At the PBE+D3(BJ) level, P2Se3 (Pnma) shows a lattice parameter a of 9.964 angstrom, a lattice constant b of 3.557 angstrom, a c-axis lattice parameter of 12.26 angstrom, a crystal density of 4.569 g/cc and a ⟨dNN⟩ of 2.329 angstrom.
At the r²SCAN+D3(BJ) level, AlB7N8 (P-6m2) (at 3 GPa) shows a lattice parameter a of 2.594 angstrom, a c-axis lattice parameter of 25.15 angstrom, a crystal density of 2.432 g/cc, a ⟨dNN⟩ of 1.498 angstrom, a minimum first-shell distance around Al of 1.498 angstrom and a longest Al–X distance (X = first-shell neighbor) of 1.498 angstrom.
At the GGA-PBE level, HfZr2GeO8 (Pmm2) shows a lattice parameter a of 3.541 angstrom, a lattice constant b of 3.560 angstrom, a c-axis lattice parameter of 10.75 angstrom, a crystal density of 6.880 g/cc and a ⟨dNN⟩ of 2.018 angstrom.
At the GGA-PBEsol level, a sheet of Sb2TaNbTe8 shows a lattice parameter a of 7.355 angstrom, a lattice constant b of 12.41 angstrom, a ⟨dNN⟩ of 2.860 angstrom and a separation of the outermost nuclei along the surface normal of 4.758 angstrom.
According to LDA, ordered Ga0.5Al0.5As (Cm) has a lattice parameter a of 20.57 angstrom, a lattice constant b of 3.962 angstrom, a c-axis lattice parameter of 6.521 angstrom, a crystal density of 4.624 g/cc, a ⟨dNN⟩ of 2.427 angstrom and a β (conventional cell) of 90.00 deg.
At the GGA-PBE level, TaNb5N6 (Cm) (+3% (001) biaxial strain) shows a lattice parameter a of 12.65 angstrom, a lattice constant b of 3.070 angstrom, a c-axis lattice parameter of 7.505 angstrom, a crystal density of 9.044 g/cc, a ⟨dNN⟩ of 2.195 angstrom and a minimum first-shell distance around Ta of 2.172 angstrom.
According to GGA-PBE, MnNiP (P-62m) (+0.8% (0001) biaxial strain) has a lattice parameter a of 5.905 angstrom, a c-axis lattice parameter of 3.429 angstrom, a crystal density of 6.955 g/cc, a ⟨dNN⟩ of 2.272 angstrom, a minimum first-shell distance around Mn of 2.349 angstrom and a longest Mn–X distance (X = first-shell neighbor) of 2.685 angstrom.
At the GGA-PBE level, Sr6Ru2ZnO12 (C2/m) (+2.25% (001) biaxial strain) shows a lattice parameter a of 17.05 angstrom, a lattice constant b of 5.677 angstrom, a c-axis lattice parameter of 6.899 angstrom, a crystal density of 5.375 g/cc, a ⟨dNN⟩ of 2.110 angstrom and a minimum first-shell distance around Zn of 2.044 angstrom.
At the GGA-PBEsol level, Ti3Co3Ge2Si (P-6) (-2% biaxial strain in the (0001) plane) shows a lattice parameter a of 5.912 angstrom, a c-axis lattice parameter of 3.800 angstrom, a crystal density of 7.127 g/cc, a ⟨dNN⟩ of 2.377 angstrom, a minimum first-shell distance around Ti of 2.558 angstrom and a longest Ti–X distance (X = first-shell neighbor) of 2.654 angstrom.
Experimentally, PbTiO3 (P4mm) has a = 3.903, c = 4.152 Å (tetragonal perovskite) and a density of 7.9 g/cm³ (single crystal). According to GGA-PBE, tetragonal PbTiO3 (P4mm) has a lattice parameter a of 3.837 angstrom, a c-axis lattice parameter of 4.767 angstrom, a crystal density of 7.171 g/cc and a ⟨dNN⟩ of 1.990 angstrom.
According to PBE+U, CsFe2P6O18 (Cm) has a lattice parameter a of 10.54 angstrom, a lattice constant b of 13.59 angstrom, a c-axis lattice parameter of 6.440 angstrom and a β (conventional cell) of 112.6 deg.
At the r²SCAN level, a sheet of In6Se5S shows a lattice parameter a of 4.010 angstrom, a lattice constant b of 20.83 angstrom, a ⟨dNN⟩ of 2.621 angstrom, a separation of the outermost nuclei along the surface normal of 5.378 angstrom, a minimum first-shell distance around S of 2.538 angstrom and a longest S–X distance (X = first-shell neighbor) of 2.550 angstrom.